Simulation summary

compound & space group & functional & DOS(E$_{F}$) [per eV per atom] \\
\hline
LaSc$_{2}$Pd$_{2}$ & I4/mmm & r2SCAN & 1.29 \\